DFT results

Task: estimate the r²SCAN result for Pt5Mg3 (space group Cmmm).
Answer: electron occupation of the 5d subshell per platinum atom 9.2 and centre of gravity of the occupied Pt 5d states with respect to the Fermi energy -3.07 eV

Q: What does r²SCAN give for Cu5Pd2La4 (space group P2/m)?
A: The electron occupation of the 3d subshell per copper atom is 9.7 and the centre of gravity of the occupied Cu 3d states with respect to the Fermi energy is -3.16 eV.